Calculated properties

At the DFT-PBEsol level, trigonal ordered Mg$_{0.25}$Zn$_{0.75}$S$_{0.5}$Se$_{0.5}$ (space group P3m1) (remark: doubtful: it includes the strain energy of another functional's geometry) shows an enthalpy of formation of -0.8 eV atom⁻¹.
At the vdW-DF2 level, trigonal ordered WTiSe$_{0.5}$Te$_{3.5}$ (space group P3m1) (remark: doubtful: it includes the strain energy of another functional's geometry) shows an enthalpy of formation of -0.2 eV atom⁻¹.
According to DFT-PBEsol, rhombohedral ordered HgTe$_{0.5}$S$_{0.5}$ (space group R$\bar{3}$m) has an enthalpy of formation of 0.0 eV atom⁻¹.
According to PET-MAD-S 1.6 (machine-learned potential), InGaAl2Sb4 (space group P1) (P1 order with 50% unlike pairs) has an enthalpy of formation of -0.2 eV atom⁻¹.
At the PET-OMAD-S (machine-learned potential) level, orthorhombic Hf$_3$ZrCP$_3$ (space group Amm2) shows an enthalpy of formation of -1.2 eV atom⁻¹.
At the r2SCAN+rVV10 level, orthorhombic AlP$_2$N$_3$ (space group Fmm2) (remark: doubtful) shows an enthalpy of formation of 0.2 eV atom⁻¹.
At the PBE+U level, orthorhombic Sr$_2$MoVO$_6$ (space group Fmm2) shows an enthalpy of formation of -2.8 eV atom⁻¹.
At the PBE+D3 level, trigonal ordered CuIn$_{0.5}$Ga$_{0.5}$O$_2$ (space group P$\bar{3}$m1) shows an enthalpy of formation of -1.2 eV atom⁻¹.
According to DFT (LDA), orthorhombic ordered Pd$_3$Li$_3$ZnSn$_{0.5}$Ge$_{0.5}$ (space group Fmm2) has an enthalpy of formation of -0.5 eV atom⁻¹.
According to SevenNet-l3i5+D3(BJ) (machine-learned potential), monoclinic SrAl$_6$HfO$_{12}$ (space group C2) has an enthalpy of formation of -3.0 eV atom⁻¹.
At the DFT-r2SCAN level, Ta2WPtSi4 (space group Pm) (remark: doubtful: it includes the strain energy of another functional's geometry) shows an enthalpy of formation of -0.2 eV atom⁻¹.
At the PET-OMat-S (machine-learned potential) level, orthorhombic GaBAsSb (space group Pmm2) shows an enthalpy of formation of 0.2 eV atom⁻¹.
At the PET-MAD-S 1.6+D3(BJ) (machine-learned potential) level, trigonal ordered In$_{0.25}$Ga$_{0.75}$Te (space group P3m1) shows an enthalpy of formation of -0.4 eV atom⁻¹.
At the r2SCAN+D3(BJ) level, trigonal HfSnS$_4$ (space group P3m1) shows an enthalpy of formation of -1.2 eV atom⁻¹.
According to PET-MAD-S 1.6 (machine-learned potential), Y2GaAlN4 (space group Pmm2) has an enthalpy of formation of -1.3 eV atom⁻¹.
According to MACE-MPA-0 (machine-learned potential), K3ScCl6 (space group Fm-3m) has an enthalpy of formation of -2.1 eV atom⁻¹.